DFT (PBEsol) gives the point defect Ti_Zr (next to 12 Al, 1 Ca and 3 Zr) in ordered Sr0.5Ca0.5ZrAl4 (space group R3m) (1 in every 8 substituted) a substitutional energy of 0.84 eV.
r²SCAN+D4 gives Cu3AgBr4 (space group P-43m) a B_0 of 47 GPa.
DFT (r2SCAN) gives the point defect Ti_Sc in B2 ScAg (1 in every 16 substituted) a substitutional energy of 1.19 eV.
MACE-MPA-0+D3(BJ) (machine-learned potential) gives In2TeSe (space group R3m) a C44 of 7.25 GPa.
DFT (LDA) gives the (11-20) surface plane of ordered In0.5Ga0.5P0.25As0.75 (space group R3m) (10.2 Å thin film) a mean nearest-neighbour (NN) spacing of 2.440 Å, a film thickness (nucleus to nucleus) of 8.987 Å and a minimum interatomic distance of 2.335 Å.
SevenNet-l3i5+D3(BJ) (machine-learned potential) predicts that Cd2Br3Cl (space group Fmm2) has a formation energy per atom of -1.03 eV per atom.
LAK predicts that the (11-20) surface plane of ordered PbS0.5Se0.5 (space group R-3m) (8.5 Å thin film) has an electron affinity of 3.20 eV.
DFT (PBEsol) predicts that the point defect V_O⁰ in Ba2TiPbO6 (space group Fm-3m) (30-atom supercell) has an average outward relaxation of the first-neighbor shell around the defect of -0.143 Å and a largest atomic shift in the host crystal of 0.453 Å.
vdW-DF-C09 gives ordered H2Mg0.5Cd0.5O2 (space group C2/m) a V/N of 8.7 Å^3/atom.
r²SCAN+D3(BJ)-ATM predicts that the (11-20) surface plane of ordered In0.5Al0.5Sb0.5As0.5 (space group P3m1) (15.3 Å thin film) has an ionization potential (IP) of 5.08 eV.
SevenNet-l3i5 (machine-learned potential) gives V2Mn (space group P-3m1) (remark: without LO-TO splitting) an ω_max(Γ) of 231 cm⁻¹.
HSE06@PBE gives a sheet of InTeI (space group P21/c) (2 layers) an ionization potential (IP) of 6.23 eV.
DFT (PBEsol) gives ordered AlAs0.75Sb0.25 (space group Pmm2) a calculated largest gap near E_F of 0.730 eV and a calculated E_LUMO − E_HOMO of 0.730 eV.
DFT (PBEsol) gives the (111) surface of Sn (space group Fm-3m) (16.4 Å film) an average DOS within approximately ±0.2 eV of the Fermi level of 0.566 states/eV per atom.
DFT (PBEsol) gives the point defect Pb_Al (site 1 of 3) in ordered In0.4Al0.6Sb (space group Cm) (1 in every 9 substituted) (remark: doubtful: it includes the strain energy of another functional's geometry) a substitutional energy of 0.92 eV.
DFT (LDA) predicts that Si substituting for Ga (site 3 of 4) in Ga4Se3S (space group P3m1) (25% Si) (remark: doubtful) has a cell spin magnetic moment of 0.204 μ_B and a largest atomic spin magnetic moment of 0.035 μ_B.
TPSS gives FePtNi6 (space group P4/mmm) an average DOS within approximately ±0.4 eV of the Fermi level of 1.148 states/eV per atom, a spin polarisation in the vicinity of the Fermi level of -54.70 % and a largest atomic spin magnetic moment of 2.911 μ_B.
HSE06@PBE predicts that a sheet of Hf4ZrSe10 (space group C2/m) (1 layer) has a calculated bandgap of 1.40 eV.
rVV10 gives CrWB2 (space group Amm2) a calculated bandgap of 0.00 eV.
DFT (LDA) gives the point defect As_S in HfSTe (space group P3m1) (1 in every 9 substituted) an average DOS within approximately ±0.4 eV of the Fermi level of 0.165 states/eV per atom.
DFT (PBEsol) predicts that the (11-20) surface plane of dititanium nitride (Ti2N) (space group R-3m) (4.5 Å thin film) has an average DOS within approximately ±0.2 eV of the Fermi level of 1.072 states/eV per atom.
RPBE+D3(BJ) gives a nanosheet of BiSbTe3 (space group P21/m) (1 ML) an ionization potential (IP) of 5.06 eV.
DFT (PBE) gives the point defect V_Ga⁰ (site 2 of 5) in Ga5AlAs6 (space group P3m1) (relative to the pure elements, supercell of 36 atoms) (remark: doubtful) a formation energy E_f of 3.26 eV.
DFT (PBEsol) predicts that Sc3AlIn2N6 (space group Pmm2) (remark: doubtful: the cell and its end members may not have kept one structure) has a ΔE_mix vs. Pmm2 ScInN2 and Pmm2 ScAlN2 of 44.09 meV atom⁻¹.
r²SCAN+rVV10 gives a nanosheet of GeBiSbTe4 (space group R3m) (2 layers thick) (remark: doubtful) an ionization potential (IP) of 4.45 eV.
DFT (PBEsol) predicts that Cd2ZnTe3 (space group Imm2) has a V/N of 32.0 Å^3/atom.
DFT (PBE) predicts that ordered Sn0.5Si0.5S0.25Se1.75 (space group P1) (remark: doubtful) has an electron effective mass of 0.92 m0.
DFT (PBEsol) gives the (010) surface plane of ordered Hf0.5Zr0.5O2 (space group Pc) (15.1 Å thin film) a calculated bandgap of 3.49 eV.
DFT (PBEsol) predicts that the (001) surface plane of ordered Hf0.2Zr0.8N (space group I4/m) (6.8 Å thin film) has a mean nearest-neighbour (NN) spacing of 2.200 Å, a film thickness (nucleus to nucleus) of 4.713 Å and a minimum interatomic distance of 2.128 Å.
AM05 predicts that the (11-20) surface plane of ordered Ga0.8Al0.2P (space group R3m) (7.7 Å thin film) has a calculated lowest direct bandgap of 1.595 eV.
DFT (PBE) gives the point defect C_i⁰ in Cu3Au-type PdAu3 (Pd-rich limit, 32-atom supercell) a formation energy E_f of 2.79 eV.
PBE0@PBE gives the (11-20) surface of CdZnTe2 (space group P3m1) (13.3 Å film) an ionization potential (IP) of 6.07 eV.